{"formula": "strontium copper nickel phosphide SrCuNiP₂", "sg": "I4̄m2", "xc": "HSE06 hybrid DFT", "E_f [eV atom⁻¹]": -0.7}
{"formula": "ordered Sr₀.₅Ca₀.₅NbNO₂", "sg": "I4mm", "xc": "MS1", "E_f [eV atom⁻¹]": -2.4}
{"formula": "titanium tantalum germanide Ti₃TaGe₂", "sg": "P3̄m1", "xc": "WC", "E_f [eV atom⁻¹]": -0.5}
{"formula": "As₂Te₂Se", "sg": "P2₁/m", "xc": "MS1", "E_f [eV atom⁻¹]": 0.0}
{"formula": "calcium scandium oxide Ca₃Sc₄O₉", "sg": "R3", "xc": "MACE-MPA-0 (machine-learned potential)", "E_f [eV atom⁻¹]": -3.4}
{"formula": "lanthanum gold indium germanide LaAuInGe₂", "sg": "I4̄m2", "xc": "PBEsol+SOC", "remark": "doubtful: it includes the strain energy of another functional's geometry", "E_f [eV atom⁻¹]": -0.5}
{"formula": "LuTaN2O", "sg": "Pmc21", "xc": "DFT (PBEsol)", "E_f [eV atom⁻¹]": -2.0}
{"formula": "ZnSbP", "sg": "I2₁2₁2₁", "xc": "vdW-DF3-opt2", "remark": "doubtful: it includes the strain energy of another functional's geometry", "E_f [eV atom⁻¹]": 0.0}
{"formula": "CaCo₂GeP", "sg": "I4mm", "xc": "r²SCAN+rVV10", "E_f [eV atom⁻¹]": -0.7}
{"formula": "YScCu₂ intermetallic", "sg": "P4/mmm", "xc": "PET-MAD-S 1.6 (machine-learned potential)", "E_f [eV atom⁻¹]": -0.3}
{"formula": "MoPt₃ intermetallic", "sg": "I4/mmm", "xc": "DFT (PBEsol)", "E_f [eV atom⁻¹]": -0.3}
{"formula": "lutetium osmium aluminum boride LuOs₂Al₂B", "sg": "P4/mmm", "xc": "PET-OMat-S (machine-learned potential)", "E_f [eV atom⁻¹]": -0.5}